Ti3SnN (Cmcm)
functional: r2SCAN meta-GGA
volume: 15 Å³ per atom